Calculated properties

Q: What does MS1 give for Nb substituting for Ti in Sr3Ti2RuO9 [Cmmm] (1 out of 4) (remark: doubtful: it includes the strain energy of another functional's geometry)?
A: The substitution energy is 0.63 eV.

Q: What does PET-MAD-S 1.6 (machine-learned potential) give for the (1 1 0) surface of Ga2GeTe [I-42d] (t_film = 16.8 Å)?
A: The surface energy is 0.61 J/m2.

Q: What does PBEsol give for ordered GaAs0.8Sb0.2 [I-4]?
A: The bulk modulus is 65 GPa.

Task: estimate the HSE06 result for Sc substituting for Ti (site 2 of 2) in Ti8GaC4 [C2/m] (1 out of 16).
Answer: density of states within about 0.4 eV of the Fermi level 0.401 states/eV per atom

Q: What does HISS give for the (1 0 0) surface of orthorhombic perovskite sodium iron trifluoride (t_film = 11.3 Å)?
A: The calculated band gap is 4.57 eV.

Task: estimate the r2SCAN+SOC result for In substituting for Mg in Mg4YPt2 [P42/mnm] (1 out of 32).
Answer: density of states within about 0.4 eV of the Fermi level 0.487 states/eV per atom

Task: estimate the LDA result for CoNi3Mn4 [Im-3m].
Answer: density of states within about 0.4 eV of the Fermi level 0.913 states/eV per atom, spin polarisation near the Fermi level 0.80 % and largest spin moment on one atom 3.254 μB

Q: What does PBEsol give for a neutral vacancy on the Na sublattice (site 1 of 2) in C14 Laves phase Na2Ba [P63/mmc] (36-atom host supercell, Ba-rich regime)?
A: The formation energy is 0.59 eV.